Computed values

According to PET-MAD-S 1.6 (machine-learned potential), GeC (space group No. 194) (started as P63/mmc) (remark: doubtful: it includes the strain energy of another functional's geometry) has a formation energy of 0.78 eV per atom.
According to PBE+D3(BJ), ordered HfS1.5Se0.5 (space group No. 156) has a formation energy of -1.60 eV per atom.
According to AM05, HfSn4Ge3 (space group No. 156) (remark: doubtful: it includes the strain energy of another functional's geometry) has a formation energy of 0.28 eV per atom.
According to r2SCAN, NbWC (space group P4/nmm) has a formation energy of -0.43 eV per atom.
At the RPBE level, ordered Cd0.2Hg0.8Se (space group No. 119) (remark: doubtful: it includes the strain energy of another functional's geometry) shows a formation energy of -0.15 eV per atom.
At the PET-OMat-S (machine-learned potential) level, ordered CdSe0.5Te0.5 (space group No. 115) shows a formation energy of -0.53 eV per atom.
According to PBEsol, Zn3Cd3STe5 (space group No. 156) has a formation energy of -0.39 eV per atom.
According to MACE-MPA-0 (machine-learned potential), CdCu2SiO4 (space group No. 164) has a formation energy of -1.04 eV per atom.
At the PBEsol level, GaAlNSb (space group Pmm2) shows a formation energy of -0.18 eV per atom.
At the RPBE level, Cd3P2 (space group No. 206) (remark: doubtful: it includes the strain energy of another functional's geometry) shows a formation energy of -0.07 eV per atom. Experiment gives Cd3P2 (P42/nmc) a formation enthalpy of -24 kcal/mol.
At the PBE level, ScGa3O6 (space group No. 155) (remark: doubtful: it includes the strain energy of another functional's geometry) shows a formation energy of -2.22 eV per atom.
According to vdW-DF-C09, Zn2CdSnO4 (space group No. 6) has a formation energy of -1.50 eV per atom.
At the revPBE level, Ag2FBr (space group No. 129) (remark: doubtful: it relaxed to a cell whose proportions differ from the given one's by over 8%) shows a formation energy of -0.64 eV per atom.
According to PBE, Ni5CoY2 (space group No. 160) has a formation energy of -0.35 eV per atom.
According to SevenNet-0+D3(BJ) (machine-learned potential), ordered In2Sn0.5Si0.5O5 (space group No. 38) has a formation energy of -1.80 eV per atom.
At the r2SCAN+D3(BJ) level, TiMoSe2Te2 (space group P3m1) shows a formation energy of -0.71 eV per atom.
According to PBE, NiV7Hf6 (space group No. 194) has a formation energy of 0.07 eV per atom.
At the PET-OMat-S (machine-learned potential) level, FeNaP2S7 (space group No. 5) shows a formation energy of -0.40 eV per atom.
According to PBE+D3(BJ), ilmenite-type MgGeO3 (space group R-3) (remark: doubtful: it includes the strain energy of another functional's geometry) has a formation energy of -2.23 eV per atom. In experiments on MgGeO3 (phase not stated), the formation enthalpy is -1208.3 kJ/mol (298 K).
According to PBEsol, ordered Mg0.5Cd0.5Sc2O4 (space group No. 216) has a formation energy of -3.14 eV per atom.
At the PET-OMAD-S (machine-learned potential) level, GaAl2As2Sb (space group P3m1) shows a formation energy of -0.26 eV per atom.
At the LDA level, HgLa2GeO6 (space group No. 123) (remark: doubtful: it includes the strain energy of another functional's geometry) shows a formation energy of -2.21 eV per atom.
According to PBEsol, Mg8S7Se (space group P3m1) has a formation energy of -1.39 eV per atom.
At the MACE-MPA-0 (machine-learned potential) level, In2CuGeO6 (space group No. 187) shows a formation energy of -1.39 eV per atom.